Computed values

Si2N2O in Cmc2_1, #36, nearest-neighbor O_N–V_Si pair, lowest-energy structure taken separately for each charge | DFT-HSE06 (remark: the supercell may bias an open shell's anisotropy; it may have changed its form; not checked against measurements) | ε(0/-1) − E_VBM at +2% biaxial (001) strain 1.817 eV
AlN, Zn_Al, lowest-energy structure taken separately for each charge | DFT-HSE06 (remark: a charge isn't stable at this strain; not checked against measurements) | ε(+1/0) − E_VBM at +2% biaxial (001) strain -0.064 eV
m-HfO2, nearest-neighbor Si_Hf–N_i pair, lowest-energy structure taken separately for each charge | DFT-HSE06 (remark: the supercell may bias an open shell's anisotropy; a charge isn't stable at this strain; not checked against measurements) | ε(+2/+1) − E_VBM at +2% biaxial (001) strain 2.625 eV
HfZrO4 in Pc, W on Hf's site, an ordered alloy, in its lowest form at each charge | DFT-HSE06 (remark: the supercell may bias an open shell's anisotropy; it may have changed its form; not checked against measurements) | ε(+2/+1) − E_VBM at +2% biaxial (001) strain 3.212 eV
4H-SiC, nearest-neighbor N_C–V_C pair, lowest-energy structure taken separately for each charge | DFT-HSE06 (remark: a charge isn't stable at this strain; not checked against measurements) | ε(0/-1) − E_VBM at +2% biaxial (001) strain 1.959 eV
β-Si3N4 in P6_3/m, #176, nearest-neighbor Mg_Si–V_N pair, lowest-energy structure taken separately for each charge | DFT-HSE06 (remark: it may have changed its form; not checked against measurements) | ε(+1/-1) − E_VBM at +2% biaxial (001) strain 1.657 eV
alpha-quartz SiO2 in P3221, C on Si's site next to interstitial Cu, in its lowest form at each charge | DFT-HSE06 (remark: the supercell may bias an open shell's anisotropy; it may have changed its form; not checked against measurements) | ε(+1/0) − E_VBM at +2% biaxial (001) strain 3.951 eV
InGaZnO4 in P2/m, Hf on In's site next to interstitial O, with its cations ordered, in its lowest form at each charge | DFT-HSE06 (remark: the supercell may bias an open shell's anisotropy; it may have changed its form; not checked against measurements) | ε(+2/+1) − E_VBM at +2% biaxial (001) strain 0.340 eV
corundum (Al2O3), C_Al, lowest-energy structure taken separately for each charge | DFT-HSE06 (remark: the supercell may bias an open shell's anisotropy; a charge isn't stable at this strain; not checked against measurements) | ε(0/-1) − E_VBM at +2% biaxial (001) strain 4.625 eV
Si, Te_Si, lowest-energy structure taken separately for each charge | DFT-HSE06 (remark: a charge isn't stable at this strain) | ε(+1/0) − E_VBM at +2% biaxial (001) strain 0.821 eV
beta-Ga2O3 in C2/m, #12, nearest-neighbor Ti_Ga–O_i pair, lowest-energy structure taken separately for each charge | DFT-HSE06 (remark: the pair may not be bound; the supercell may bias an open shell's anisotropy; it may have changed its form; not checked against measurements) | ε(+2/+1) − E_VBM at +2% biaxial (001) strain 0.596 eV
monoclinic ZrO2, nearest-neighbor Ge_Zr–V_O pair, lowest-energy structure taken separately for each charge | DFT-HSE06 (remark: its two charges lie on unlike sites or axes; it may have changed its form; not checked against measurements) | ε(+2/0) − E_VBM at +2% biaxial (001) strain 3.001 eV